With harmonic transition-state theory on RPBE//rev-vdW-DF2, we obtain for the reaction Ru(acac)2(CO)$_{2}$* → Ru(acac)(CO)$_{2}$* + acac* on Ru(10$\bar{1}$5) precovered with 5.9 Si per nm² (1.69 nm² cell, acac: acetylacetonate) (remark: DFT didn't follow the whole path; may be too fast, as any rise to the separated fragments isn't counted; the reactant is unbound in this method, so this means little) a log10 of the forward rate constant in s⁻¹ (200 °C) of 6.4, a log10 of the forward rate constant in s⁻¹ (300 °C) of 7.6 and a log10 of the forward rate constant in s⁻¹ (400 °C) of 8.4. Calculations on the beryllium–boron complex (BeSi–BSi) in 4H-carborundum [P6$_{3}$mc] (charge-state-specific ground-state geometry) with hybrid DFT (HSE06) (remark: the pair may not be bound; not checked against measurements) yield a relaxation volume (charge -2, Fermi level at the valence band top) of -5.9 Å³, a relaxation volume (charge -2, Fermi level at the conduction band bottom) of -6.7 Å³, a slope of the formation energy with tensile biaxial strain in the (001) plane (charge -2, Fermi level at the valence band top) of 222 meV/%, a slope of the formation energy with tensile strain under uniaxial stress along [100] (charge -2, Fermi level at the valence band top, minimum over orientations) of 76 meV/% and a slope of the formation energy with tensile strain under uniaxial stress along [100] (charge -2, Fermi level at the valence band top, maximum over orientations) of 94 meV/%.